Within r²SCAN, BaSr2Zn3O6 (barium strontium zinc oxide) (C2, No. 5) (at a pressure of 4.5 GPa) is found to have a minimum optical phonon frequency ω_min at the Γ point (imaginary modes negative) of 57.87 cm^-1, an average high-frequency dielectric constant of 3.741 and an isotropically averaged refractive index n(λ → ∞) of 1.934.

Within r²SCAN, KRbIn2As2O (Cm) (+2.25% shear strain between [010] and [100]) is found to have a minimum optical phonon frequency ω_min at the Γ point (imaginary modes negative) of 65.96 cm^-1.